Computed values

Crystal	Symmetry	Case	Method	Remark	Result
DyTlSe2	R-3m	point defect V_{Dy}, growth conditions most conducive to defect formation	r2SCAN+rVV10 with HSE06 band edges	-	formation energy with Fermi level at valence band top (charge 0) 1.09 eV; formation energy with Fermi level at valence band top (charge -1) 1.10 eV; formation energy with Fermi level at valence band top (charge -2) 1.14 eV; formation energy with Fermi level at valence band top (charge -3) 1.21 eV
InMgHo	P-62m	(11-21) face, top layer 2 In, then 2 Ho	DFT (r2SCAN)	-	work function 4.00 eV
BaTa2O6	P-31m	self-trapped hole	DFT (r2SCAN)	-	trapping energy 0.75 eV; level above valence band 2.46 eV; distortion energy 1.71 eV
GaZnON	Pca21	point defect Li_{Zn}, equilibrated with the crystal's decomposition phases	r2SCAN with HSE06 band edges	further charges may be stable	formation energy with Fermi level at valence band top (charge 0) 2.28 eV; formation energy with Fermi level at valence band top (charge -1) 3.18 eV
Rb2O2	Immm	(101) surface, ending in Rb over 2 O	DFT (r2SCAN)	The ionisation energy lies outside the usual range, so it may be wrong	tensile surface stress averaged over directions 0.6 N/m
rock salt lanthanum monosulfide	Fm-3m	(100) face, top layer LaS, then LaS	r2SCAN+rVV10	-	outer atoms move out from slab middle (La) -0.16 Å; outer atoms move out from slab middle (S) 0.13 Å
theta-alumina	C2/m	(Si_{Al}–Si_{Al}) defect complex	DFT (r2SCAN)	-	binding energy (positive if they attract) (Si_Al(+1) + Si_Al(+1) → Si_Al–Si_Al(+2)) -0.40 eV; binding energy (positive if they attract) (Si_Al(-1) + Si_Al(+1) → Si_Al–Si_Al(0)) 1.46 eV; binding energy (positive if they attract) (Si_Al(-1) + Si_Al(-1) → Si_Al–Si_Al(-2)) 1.24 eV
bixbyite yttrium oxide	-	point defect C_{i}	r2SCAN with HSE06 band edges	-	zero phonon line (hole capture at charge +1) 3.00 eV; relaxation energy (hole capture at charge +1) 1.28 eV; mean phonon energy (hole capture at charge +1) 85 meV; lower bound on the Huang Rhys factor (hole capture at charge +1) 15.1; classical barrier to nonradiative capture (hole capture at charge +1) 0.58 eV; emission peak if radiative (hole capture at charge +1) 1.73 eV